Task: estimate the r²SCAN+U result for Co₃Cr₃Sb₂O₁₆ (P1).
Answer: effective density of valence states at 300 K 3.2e+20 per cm³, distance to the next valence band of its spin 0.09 eV and distance to the valence top of the other spin 0.38 eV

Q: What does r²SCAN+rVV10 give for Tl₂US₂F₂ (C2/m)?
A: The effective density of valence states at 300 K is 2.4e+19 per cm³, the distance to the next valence band of its spin is 0.35 eV and the distance to the valence top of the other spin is 1.45 eV.

Task: estimate the r2SCAN result for Rb₂CuFe(CN)₆ (I4/mmm).
Answer: effective density of valence states at 300 K 7.2e+20 per cm³, distance to the next valence band of its spin 0.00 eV and distance to the valence top of the other spin 0.02 eV

Q: What does r²SCAN+U give for Ba₄FeRh₂O₉ (P321)?
A: The effective density of valence states at 300 K is 6.6e+20 per cm³, the distance to the next valence band of its spin is 0.00 eV and the distance to the valence top of the other spin is 0.06 eV.

Task: estimate the r²SCAN+rVV10 result for Cs₃La₂PuTe₆ (C2/m).
Answer: effective density of valence states at 300 K 9.2e+19 per cm³, distance to the next valence band of its spin 0.00 eV and distance to the valence top of the other spin 0.44 eV

Task: estimate the r²SCAN+rVV10 result for C₆H₁₂CuN₄OS₂ (Cc).
Answer: effective density of valence states at 300 K 7.5e+20 per cm³, distance to the next valence band of its spin 0.00 eV and distance to the valence top of the other spin 0.11 eV

Task: estimate the r²SCAN+U result for Nd2Co(SO4)2(TeO3)2 (P-1).
Answer: effective density of valence states at 300 K 5e+20 per cm³, distance to the next valence band of its spin 0.06 eV and distance to the valence top of the other spin 0.09 eV

Task: estimate the r²SCAN+U result for MgCr3(SO4)6 (R3).
Answer: effective density of valence states at 300 K 5.7e+20 per cm³, distance to the next valence band of its spin 0.04 eV and distance to the valence top of the other spin 0.59 eV

Task: estimate the r2SCAN result for SrEuMgWO₆ (F4̄3m).
Answer: effective density of valence states at 300 K 3.1e+21 per cm³ and distance to the next valence band of its spin 0.00 eV

Q: What does r²SCAN+U give for Sr₃LaCr₂Mo₂O₁₂ (Pm)?
A: The effective density of valence states at 300 K is 8.4e+19 per cm³, the distance to the next valence band of its spin is 0.01 eV and the distance to the valence top of the other spin is 0.80 eV.

Task: estimate the r²SCAN+U result for CuMn₂(PO₄)₂ (P1̄).
Answer: effective density of valence states at 300 K 1.2e+20 per cm³, distance to the next valence band of its spin 0.24 eV and distance to the valence top of the other spin 0.93 eV

Q: What does r²SCAN+U give for CaCu₃Fe₂Sb₂O₁₂ (Pn3̄)?
A: The effective density of valence states at 300 K is 1.7e+20 per cm³, the distance to the next valence band of its spin is 0.00 eV and the distance to the valence top of the other spin is 0.31 eV.

Task: estimate the r²SCAN+U result for Rb2CaMnF6 (Fm-3m).
Answer: effective density of valence states at 300 K 1.6e+21 per cm³ and distance to the next valence band of its spin 0.00 eV

Task: estimate the r²SCAN+rVV10 result for Cs₂NaGdBr₆ (Fm3̄m).
Answer: effective density of valence states at 300 K 4.4e+20 per cm³, distance to the next valence band of its spin 0.00 eV and distance to the valence top of the other spin 0.00 eV

Task: estimate the r²SCAN+rVV10 result for C16H24N2NiO10S2 (P-1).
Answer: effective density of valence states at 300 K 3.6e+20 per cm³, distance to the next valence band of its spin 0.07 eV and distance to the valence top of the other spin 0.00 eV

Q: What does r2SCAN give for Na2LiNpO4 (P2/m)?
A: The effective density of valence states at 300 K is 1.9e+21 per cm³, the distance to the next valence band of its spin is 0.47 eV and the distance to the valence top of the other spin is 1.68 eV.

Task: estimate the r²SCAN+U result for Fe₄B₆O₁₂S (Cm).
Answer: effective density of valence states at 300 K 1.4e+21 per cm³, distance to the next valence band of its spin 0.05 eV and distance to the valence top of the other spin 0.01 eV

Q: What does r2SCAN give for VSbO₄ (I4₁md)?
A: The effective density of valence states at 300 K is 1.6e+20 per cm³, the distance to the next valence band of its spin is 0.00 eV and the distance to the valence top of the other spin is 2.30 eV.

Q: What does r²SCAN+U+rVV10 give for NiFe₂Br₆Cl₂ (P3̄)?
A: The effective density of valence states at 300 K is 1.3e+20 per cm³, the distance to the next valence band of its spin is 0.00 eV and the distance to the valence top of the other spin is 0.17 eV.

Task: estimate the r²SCAN+U result for Sr2NiF7 (P21/c).
Answer: effective density of valence states at 300 K 5.6e+20 per cm³, distance to the next valence band of its spin 0.00 eV and distance to the valence top of the other spin 0.58 eV

Task: estimate the r²SCAN+U result for Li3V2O4F2 (P21/m).
Answer: effective density of valence states at 300 K 1.1e+20 per cm³, distance to the next valence band of its spin 0.28 eV and distance to the valence top of the other spin 2.48 eV

Q: What does r²SCAN+U give for AlCrV₂O₆ (R3)?
A: The effective density of valence states at 300 K is 4.2e+20 per cm³, the distance to the next valence band of its spin is 0.00 eV and the distance to the valence top of the other spin is 1.24 eV.

Q: What does r²SCAN+rVV10 give for C₁₄H₂₀MnN₂O₁₀ (P1̄)?
A: The effective density of valence states at 300 K is 5.6e+20 per cm³, the distance to the next valence band of its spin is 0.01 eV and the distance to the valence top of the other spin is 1.62 eV.

Task: estimate the r2SCAN result for Li5Nb6O18 (P1).
Answer: effective density of valence states at 300 K 9.5e+20 per cm³, distance to the next valence band of its spin 0.04 eV and distance to the valence top of the other spin 0.01 eV